First-principles data

We ran PBEsol ΔSCF on r²SCAN geometries on the vacancy-germanium pair (V_O–Ge_Si) in alpha-quartz silica (charge 0, atom: Si with 3 O at 1.60 to 1.62 Å and 1 Ge at 2.45 Å, 1.4 Å from the defect) (remark: such values missed their lab check; the frozen core may make Si's shifts 10 to 20% too large) and found that its core-level Si 2p binding-energy shift (relative to the perfect crystal) is -0.09 eV. We ran HSE06 (relaxed in HSE06) on amorphous InGaZnO₄ containing an O_i defect (at a site where it rests at charge 0 as a peroxide ion, with O bonded to Zn at 1.97 Å, Zn at 2.02 Å, In at 2.52 Å, and O bonded to Ga at 1.92 Å, In at 2.23 Å, Fermi level at the conduction band minimum, against ½O2) (remark: a learned potential made the glass; not checked against measurements, and a related check on crystals missed; one site in one model; a lower form of another sort isn't counted) and found that its formation energy (charge -1) is 0.58 eV. When wurtzite Al0.75Sc0.25N with Mg on 2.08% of the cation sites and O on 2.08% of the anion sites (stress-free, one quasi-random Al35Sc12MgN47O cell, uniform polarization reversal through the layered hexagonal structure) is calculated with PBEsol (remark: not checked against measurements), the switching barrier is 88.7 meV per formula unit and the energy of the reversed state relative to the start, with the dopants left in place is 9.8 meV per formula unit. When dissociative electron capture by gaseous ReO₂Cl₃ to give ReOCl₃⁻ and atomic oxygen is calculated with r²SCAN-D4//ωB97X-D3(BJ) (remark: not checked against measurements), the thermochemical threshold energy at 0 K is 2.57 eV.